{"formula": "HfAl2F8", "sg": "C2/m", "case": "-1% biaxial strain in the (010) plane", "xc": "r2SCAN meta-GGA", "remark": "doubtful", "electron effective mass m* [mₑ]": 7.26}
{"formula": "half-Heusler UPtSn", "xc": "r2SCAN+SOC", "magnetic moment [μB/atom]": 0.64}
{"formula": "Sn3Si2GeN8", "sg": "Cm", "xc": "DFT (PBEsol)", "average volume per atom [Å³/atom]": 11.0}
{"formula": "SnSSe", "sg": "P2", "xc": "rev-vdW-DF2", "remark": "doubtful: it relaxed to a cell whose proportions differ from the given one's by over 8%", "GH [GPa]": 9.99, "Young's modulus (Voigt–Reuss–Hill average) [GPa]": 26.25, "Poisson's ratio (Voigt–Reuss–Hill average)": 0.314}
{"formula": "CsRbNa2SeS", "sg": "Amm2", "xc": "DFT (PBEsol)", "remark": "doubtful: it relaxed to a cell whose proportions differ from the given one's by over 8%", "electron effective mass m* [mₑ]": 0.25}
{"formula": "iron monosilicide", "sg": "P63/mmc", "case": "started as wurtzite", "xc": "DFT (PBEsol)", "density [g/cc]": 4.671, "mean nearest-neighbour (NN) spacing [Å]": 2.245, "lattice parameter a [Å]": 3.918, "lattice parameter c [Å]": 4.489, "min. NN distance for Fe [Å]": 2.245, "observed": "FeSi (fersilicite, P213): density = 5.95 g/cm³"}
{"formula": "Mn4Co8Ge3Si", "sg": "R-3m", "xc": "PET-OMat-S (machine-learned potential)", "lowest zone-center optical phonon frequency (negative if imaginary) [1/cm]": 75.26}
{"formula": "La2PdAuAg4", "sg": "P1", "xc": "DFT (PBEsol)", "average volume per atom [Å³/atom]": 20.6}
{"formula": "KAg2SbCl6", "sg": "R3", "xc": "DFT (PBEsol)", "average volume per atom [Å³/atom]": 29.1}
{"formula": "Cs2WI6", "sg": "Fm-3m", "xc": "DFT (PBEsol)", "lowest zone-center optical phonon frequency (negative if imaginary) [1/cm]": 28.37}
{"formula": "HfZrV6Ge4", "sg": "Amm2", "case": "+1.2% biaxial strain in the (001) plane", "xc": "HSE06 hybrid DFT", "average volume per atom [Å³/atom]": 15.4}
{"formula": "HfW4Si3C8", "sg": "P3m1", "case": "+3% biaxial strain in the (0001) plane", "xc": "SevenNet-0 (machine-learned potential)", "remark": "doubtful: it relaxed to a cell whose proportions differ from the given one's by over 8%", "average volume per atom [Å³/atom]": 11.5}
{"formula": "Ba3BiAs4", "sg": "Immm", "case": "+2.25% uniaxial strain along [001], other dimensions held", "xc": "HISS", "remark": "doubtful", "DOS within ~0.2 eV of EF [states/eV per atom]": 0.191}
{"formula": "V2Fe3Ni3", "sg": "Pmmm", "xc": "r2SCAN meta-GGA", "remark": "doubtful", "formation energy from the elements [eV atom⁻¹]": -0.13}
{"formula": "Cu2CdHfSe2Te2", "sg": "Fmm2", "xc": "PET-MAD-S 1.6 (machine-learned potential)", "formation energy from the elements [eV atom⁻¹]": -0.56}
{"formula": "ScBiO3", "sg": "P-1", "xc": "HSE06 hybrid DFT", "theoretical direct band gap [eV]": 3.823}
{"formula": "Zr4P3O", "sg": "Cmmm", "case": "+1.2% shear strain between [001] and [010]", "xc": "MS-PBEl", "DOS within ~0.2 eV of EF [states/eV per atom]": 0.519, "energy relative to the unstrained structure [meV atom⁻¹]": 0.375, "shearing stress (τ) [GPa]": 0.584}
{"formula": "Cd3Hg5O8", "sg": "P1", "case": "at 8 GPa", "xc": "r2SCAN+D3(BJ)", "maximum distance from Cd to its first-shell neighbors [Å]": 2.386, "dilatation ΔV/V [%]": -7.116}
{"formula": "Sc3TiSn2N2", "sg": "P3m1", "case": "+1.6% biaxial strain in the (0001) plane, other dimensions held", "xc": "r2SCAN meta-GGA", "DOS within ~0.2 eV of EF [states/eV per atom]": 0.408, "energy relative to the unstrained structure [meV atom⁻¹]": 7.931, "average in-plane stress (tensile positive) [GPa]": 4.668}
{"formula": "PtNi7", "sg": "P-6m2", "case": "on the lattice of CoNi7", "xc": "DFT-LDA", "magnetic moment [μB/atom]": 0.55}
{"formula": "SnZn7Se4Te4", "sg": "Pm", "xc": "rev-vdW-DF2", "formation energy from the elements [eV atom⁻¹]": -0.31}
{"formula": "Hf5Ta", "sg": "P-62m", "xc": "HSE06 hybrid DFT", "DOS within ~0.2 eV of EF [states/eV per atom]": 0.839}
{"formula": "YIn2AlAs4", "sg": "I4/mmm", "xc": "DFT (PBEsol)", "formation energy from the elements [eV atom⁻¹]": -0.39}
{"formula": "TiIrCoCu", "sg": "Pmmm", "xc": "MACE-MPA-0 (machine-learned potential)", "remark": "without LO-TO splitting", "maximum zone-center phonon frequency (no LO-TO splitting) [1/cm]": 260}